* Ta3CoAl2C (space group Fd-3m): DFT-r2SCAN Ta 5d projected DOS at the Fermi level (states/eV per Ta atom) 0.47, Co 3d projected DOS at the Fermi level (states/eV per Co atom) 0.87, Al 3p projected DOS at the Fermi level (states/eV per Al atom) 0.073, C 2p projected DOS at the Fermi level (states/eV per C atom) 0.099
* Mg3Ru3Ge2Si (space group P-62m): DFT-r2SCAN Ru 4d projected DOS at the Fermi level (states/eV per Ru atom) 0.68, Ge 4s projected DOS at the Fermi level (states/eV per Ge atom) 0.026, Ge 4p projected DOS at the Fermi level (states/eV per Ge atom) 0.49, Si 3p projected DOS at the Fermi level (states/eV per Si atom) 0.13
* Ag8In (space group I4/mmm): DFT-r2SCAN Ag 4d projected DOS at the Fermi level (states/eV per Ag atom) 0.042, In 5s projected DOS at the Fermi level (states/eV per In atom) 0.12, In 5p projected DOS at the Fermi level (states/eV per In atom) 0.59
* Sr2MnPt4Sb3 (space group P-4m2): DFT-r2SCAN Sr 4d projected DOS at the Fermi level (states/eV per Sr atom) 0.38, Mn 3d projected DOS at the Fermi level (states/eV per Mn atom) 0.21, Pt 5d projected DOS at the Fermi level (states/eV per Pt atom) 0.31, Sb 5s projected DOS at the Fermi level (states/eV per Sb atom) 0.044, Sb 5p projected DOS at the Fermi level (states/eV per Sb atom) 0.41
* Sr5In6 (space group P-6m2): DFT-r2SCAN Sr 4d projected DOS at the Fermi level (states/eV per Sr atom) 0.39, In 5s projected DOS at the Fermi level (states/eV per In atom) 0.035, In 5p projected DOS at the Fermi level (states/eV per In atom) 0.44
* YZrP2 (space group R-3m): DFT-r2SCAN Y 4d projected DOS at the Fermi level (states/eV per Y atom) 0.34, Zr 4d projected DOS at the Fermi level (states/eV per Zr atom) 0.88, P 3p projected DOS at the Fermi level (states/eV per P atom) 0.12
* BaAg2Zn3 (space group C2/m): DFT-r2SCAN Ba 5d projected DOS at the Fermi level (states/eV per Ba atom) 0.75, Ag 4d projected DOS at the Fermi level (states/eV per Ag atom) 0.036, Zn 3d projected DOS at the Fermi level (states/eV per Zn atom) 0.005
* La2GeSb (space group Cmcm): r²SCAN+rVV10 La 5d projected DOS at the Fermi level (states/eV per La atom) 0.67, La 4f projected DOS at the Fermi level (states/eV per La atom) 0.059, Ge 4s projected DOS at the Fermi level (states/eV per Ge atom) 0.023, Ge 4p projected DOS at the Fermi level (states/eV per Ge atom) 0.34, Sb 5s projected DOS at the Fermi level (states/eV per Sb atom) 0.002, Sb 5p projected DOS at the Fermi level (states/eV per Sb atom) 0.077
* La2Mg3Ru2 (space group C2/m): DFT-r2SCAN La 5d projected DOS at the Fermi level (states/eV per La atom) 0.54, La 4f projected DOS at the Fermi level (states/eV per La atom) 0.050, Ru 4d projected DOS at the Fermi level (states/eV per Ru atom) 0.62
* YbB4 (space group P4/mbm): DFT-r2SCAN Yb 5d projected DOS at the Fermi level (states/eV per Yb atom) 0.20, Yb 4f projected DOS at the Fermi level (states/eV per Yb atom) 1.81, B 2p projected DOS at the Fermi level (states/eV per B atom) 0.075
* FeIr6Ga5 (space group Immm): DFT-r2SCAN Fe 3d projected DOS at the Fermi level (states/eV per Fe atom) 1.06, Ir 5d projected DOS at the Fermi level (states/eV per Ir atom) 0.46, Ga 4s projected DOS at the Fermi level (states/eV per Ga atom) 0.035, Ga 4p projected DOS at the Fermi level (states/eV per Ga atom) 0.067
* WNi9Zn2 (space group P4/mmm): DFT-r2SCAN W 5d projected DOS at the Fermi level (states/eV per W atom) 0.36, Ni 3d projected DOS at the Fermi level (states/eV per Ni atom) 0.51, Zn 3d projected DOS at the Fermi level (states/eV per Zn atom) 0.010